First-principles data

| Compound | System | Functional | Remark | Initial-state Hf 4f binding-energy shift (relative to the mean line inside the amorphous HfO2) [eV] |
|---|---|---|---|---|
| film of HfO2 on nitrided-SiO2/Si(001) | model's only Hf atom bonded to eight O in the amorphous HfO2 in a stack | PBEsol on HSE06 geometries | atoms' shifts narrowly missed their lab check; one small model of the interface; the frozen core made Hf's shifts 21% too large in test molecules | 0.17 |